Al<sub>2</sub>InPSb<sub>2</sub> [P3m1, No. 156] by r2SCAN+SOC -> calculated band gap 0.00 eV